{"compound": "Ca2Hf3S8", "space_group": "C2/m", "method": "r2SCAN", "mean electron mass [electron masses]": 0.78}
{"compound": "C₇H₈CdN₄O₅S", "space_group": "P2₁", "method": "r²SCAN+rVV10", "mean electron mass [electron masses]": 3.60}
{"compound": "Ga₂SSeTe", "space_group": "Cc", "method": "r²SCAN+rVV10", "mean electron mass [electron masses]": 0.17}
{"compound": "radium strontium chloride RaSrCl₄", "space_group": "P4/mmm", "method": "r²SCAN+rVV10", "mean electron mass [electron masses]": 0.49}
{"compound": "ilmenite-type CoMnO₃", "method": "r²SCAN+U", "mean electron mass [electron masses]": 2.70}
{"compound": "NaCa2TcN4", "space_group": "Pmn21", "method": "r2SCAN", "mean electron mass [electron masses]": 2.10}
{"compound": "C9H13N5S2", "space_group": "P-1", "method": "r²SCAN+rVV10", "mean electron mass [electron masses]": 7.30}
{"compound": "CaGdNO", "space_group": "P4/mmm", "method": "r2SCAN", "mean electron mass [electron masses]": 0.10}
{"compound": "C₁₉H₁₄Cl₂O₃", "space_group": "P2₁", "method": "r²SCAN+rVV10", "mean electron mass [electron masses]": 6.40}
{"compound": "Bi₂PbS₂Se₂", "space_group": "R3̄m", "method": "r²SCAN+rVV10", "mean electron mass [electron masses]": 0.21}
{"compound": "rubidium actinium bismuth oxide Rb₃AcBi₂O₆", "space_group": "P3̄m1", "method": "r2SCAN", "mean electron mass [electron masses]": 0.96}
{"compound": "tungsten iron silicide WFeSi", "space_group": "F4̄3m", "method": "r2SCAN", "mean electron mass [electron masses]": 0.17}
{"compound": "GeMg₂O₄", "space_group": "Fd3̄m", "method": "r2SCAN", "mean electron mass [electron masses]": 0.36}
{"compound": "Br₄H₂Mn", "space_group": "P1̄", "method": "r²SCAN+U+rVV10", "mean electron mass [electron masses]": 2.10}
{"compound": "C4H6ClCuN10", "space_group": "P2/c", "method": "r²SCAN+rVV10", "mean electron mass [electron masses]": 9.10}
{"compound": "Cl₂CuFK", "space_group": "I4/mcm", "method": "r2SCAN", "mean electron mass [electron masses]": 2.60}